Calculated properties

At the PBEsol level, Si: the Si(001) surface with 1 Si and 4 H added, structure d87a42 shows an energy relative to the initial configuration of -0.03 eV.